{"formula": "Al1 Co4 Ti5", "sg": "P4/mmm", "xc": "GGA-PBEsol", "speed of sound (shear waves, polycrystal) [km/s]": 2.933, "Debye characteristic temperature from elastic data [K]": 413.5}
{"formula": "Cu4 Rh3", "sg": "I4/mmm", "case": "(110)-oriented surface, 9.4 Å film", "xc": "LDA", "remark": "doubtful: it includes the strain energy of another functional's geometry", "specific surface energy [J/m²]": 2.71}
{"formula": "anti-Ruddlesden-Popper Na4OI2", "case": "(100)-oriented surface, 11.6 Å film", "xc": "MS-PBEl", "electron affinity χ [eV]": 1.78}
{"formula": "Nd1 Pb2 Pd1", "sg": "Cmcm", "xc": "GGA-PBEsol", "calculated energy gap [eV]": 0.00}
{"formula": "In1 Sc1 Zr4", "sg": "Cmmm", "xc": "r²SCAN", "density of states N(E) averaged over approximately EF ± 0.2 eV [states/eV per atom]": 1.040}
{"formula": "Mo1 Re1 Se4", "sg": "Pmmn", "case": "two-dimensional structure, 1 layer", "xc": "HISS", "calculated energy gap [eV]": 0.00}
{"formula": "CaMn2NAs", "sg": "Cmcm", "case": "neutral Mn-on-As antisite, 30-atom cell", "xc": "r²SCAN+rVV10", "remark": "doubtful: the moment doesn't fit the electron count, so bands are partly filled on this k-mesh", "total magnetic moment per cell [Bohr magnetons]": 5.807, "largest atomic spin magnetic moment [Bohr magnetons]": 3.695}
{"formula": "CoCu3", "sg": "C2/m", "case": "(010) surface, 3.7 Å film", "xc": "HISS", "calculated energy gap [eV]": 0.00}
{"formula": "K1 O3 Ru1", "sg": "R-3", "case": "neutral vacant potassium site, 70-atom cell", "xc": "GGA-PBEsol", "density of states N(E) averaged over approximately EF ± 0.4 eV [states/eV per atom]": 0.543}
{"formula": "WRu2Zn", "sg": "Fm-3m", "case": "neutral Zn vacancy, 32-atom cell", "xc": "r²SCAN+D3(BJ)", "density of states N(E) averaged over approximately EF ± 0.4 eV [states/eV per atom]": 0.300}
{"formula": "Mg1 P2 Pt2 Y1", "sg": "P63/mmc", "case": "lutetium replacing yttrium, 1 in 6", "xc": "HSE", "ΔE_sub [eV]": 0.37}
{"formula": "Co1 Ni2 Sb1", "sg": "P4/mmm", "case": "tin replacing antimony, 12.5% Sn", "xc": "GGA-PBEsol", "density of states N(E) averaged over approximately EF ± 0.4 eV [states/eV per atom]": 0.953}
{"formula": "Ag1 F1", "sg": "P63/mmc", "case": "(10-10)-oriented surface, 7.9 Å film", "xc": "r²SCAN+SOC", "IP [eV]": 5.31}
{"formula": "Ge1 Mn2", "sg": "P63/mmc", "case": "silver replacing manganese (11-fold site), 8.33% Ag", "xc": "PBEsol+DMFT", "largest paramagnetic-state d-shell local moment at long times [Bohr magnetons]": 3.393, "largest instantaneous d-shell magnetic moment [Bohr magnetons]": 3.579}
{"formula": "Ag1 Al1 Hg2 Se4", "sg": "I-42m", "case": "(100)-oriented surface, 9.0 Å film", "xc": "GGA-PBEsol", "IP [eV]": 5.87}
{"formula": "RhAu2Zn3", "sg": "P4/mmm", "case": "neutral Zn-on-Au antisite, 24-atom cell", "xc": "GGA-PBEsol", "density of states N(E) averaged over approximately EF ± 0.4 eV [states/eV per atom]": 0.278}
{"formula": "Pd2 V1 Zn1", "sg": "P4/mmm", "case": "(110)-oriented surface, 3.9 Å film", "xc": "HSE", "calculated energy gap [eV]": 0.00}
{"formula": "Ta2MoS5Se", "sg": "Cm", "xc": "rev-vdW-DF2", "density of states N(E) averaged over approximately EF ± 0.4 eV [states/eV per atom]": 0.583}
{"formula": "Ba1 Ca6", "sg": "R-3", "case": "(10-10)-oriented surface, 9.5 Å film", "xc": "AM05", "specific surface energy [J/m²]": 0.66}
{"formula": "Co3 Ni1 Pd1", "sg": "Cmcm", "xc": "PBEsol+DMFT", "largest paramagnetic-state d-shell local moment at long times [Bohr magnetons]": 1.181, "largest instantaneous d-shell magnetic moment [Bohr magnetons]": 1.734, "QP mass enhancement": 2.561}
{"formula": "Pb7SnSe8", "sg": "P-1", "case": "neutral Pb vacancy (site 2 of 4), 32-atom cell", "xc": "evGW@r²SCAN", "calculated maximum bandgap in the neighbourhood of the Fermi energy [eV]": 0.727, "calculated gap between the highest occupied and lowest unoccupied levels [eV]": 0.727}
{"formula": "Ba2Mg2BiSbH2", "sg": "P21/m", "xc": "r²SCAN", "mean atomic volume [A^3/atom]": 26.2}
{"formula": "As1 Au1 Pd5", "sg": "P4/mmm", "case": "zinc replacing palladium (11-fold site), 1 in 20", "xc": "BEEF-vdW", "remark": "doubtful: it includes the strain energy of another functional's geometry", "ΔE_sub [eV]": -0.20}
{"formula": "FeRhPd", "sg": "P4/nmm", "case": "(110) surface, 5.7 Å film", "xc": "MACE-MPA-0 (machine-learned potential)", "specific surface energy [J/m²]": 1.87}